First-principles data

Q: What does r2SCAN+rVV10 with HSE06 band edges give for a missing sulfur atom in Rb3Pr3P4S16 [P-1] (atomic position 2i: 0.27, 0.08, 0.7) (remark: further charges may be stable)?
A: The emission width at 300 K (electron capture at charge +1) is 0.59 eV.

Task: estimate the r2SCAN+rVV10 with HSE06 band edges result for a fluorine atom occupying a sulfur lattice site in platinum disulfide [R-3m].
Answer: emission width at 300 K (hole capture at charge 0) 0.20 eV

Q: What does r2SCAN+rVV10 with HSE06 band edges give for a fluorine atom occupying a selenium lattice site in MgCd2ZnSe4 [I-4]?
A: The emission width at 300 K (hole capture at charge -1) is 0.40 eV.

Q: What does r2SCAN with HSE06 band edges give for a magnesium atom occupying a scandium lattice site in Sc4In2O9 [P-3c1] (Wyckoff position 4d (1/3, 2/3, 0.31)) (remark: further charges may be stable)?
A: The emission width at 300 K (electron capture at charge 0) is 0.66 eV.